compound & space group & case & theory & remark & result & lab value \\
\hline
Cd2Zn4S3Se3 & Cm, no. 8 & - & DFT (PBE) & - & directionally averaged hole effective mass (harmonic mean) 0.271 m0 & - \\
Mo4S5Se3 & Pm, no. 6 & neutral hydrogen in an interstitial position, pure-element reservoirs, 24-atom supercell & PET-MAD-S 1.6+D3(BJ) (machine-learned potential) & - & formation enthalpy 0.52 eV & - \\
W2MoSi6 & - & (001) slab, ~10 Å thick ({100} of the parent tetragonal lattice), outermost W replaced by Hf & DFT (PBEsol) & doubtful & work function Φ 4.38 eV & - \\
V4GaS8 & F-43m & (001) surface, 14.4 Å film & DFT (PBEsol) & - & electronic density of states near the Fermi level (within about 0.2 eV) 0.528 states/eV per atom; spin polarization P close to the Fermi level 13.12 %; largest on-site spin moment 1.104 μ_B & - \\
zinc blende aluminum phosphide & F-43m, no. 216 & (1 1 0) facet, thickness t = 17.4 Å & PBE+D3(BJ) & doubtful: it includes the strain energy of another functional's geometry & γ_surf 1.17 J/m^2 & - \\
Ge3Si & P63mc, no. 186 & (10-10) facet, H-passivated thin film, t = 6.9 Å & HSE06@PBE & - & IP 4.91 eV & - \\
TiTaC2 & R-3m, no. 166 & neutral carbon vacancy (next to 6 Ta), pure-element reservoirs, 32-atom supercell & DFT (PBEsol) & - & formation enthalpy 0.62 eV & - \\
Ga2Al2N2AsP & P2, no. 3 & neutral oxygen in an interstitial position, pure-element reservoirs, 32-atom supercell & DFT (PBE) & - & formation enthalpy -1.10 eV & - \\
Zn6Ga2AlBN8 & P1, no. 1 & - & DFT-LDA & - & directionally averaged hole effective mass (harmonic mean) 1.066 m0 & - \\
rock salt lanthanum arsenide & Fm-3m, no. 225 & - & DFT (PBEsol) & - & cell length a 6.110 angstrom & a = 6.137 Å (NaCl type) \\
titanium (Ti) & - & (0001) slab, about 12 Å thick, with copper in place of the outermost titanium & vdW-DF-cx & doubtful & electronic density of states near the Fermi level (within about 0.2 eV) 0.586 states/eV per atom & - \\
TiTaSi4 & P21/m, no. 11 & (0 1 0) facet, thickness t = 3.6 Å & DFT (PBE) & - & γ_surf 1.56 J/m^2 & - \\